HfCuAl$_{2}$ (No. 123); hybrid DFT (HSE06); c$_{13}$: 72.27 GPa; c$_{33}$: 200.5 GPa; c$_{44}$: 95.05 GPa; Poisson's ratio ν$_{H}$ in the Hill approximation: 0.227; polycrystalline longitudinal sound velocity: 5.394 km/s; polycrystalline transverse sound velocity: 3.207 km/s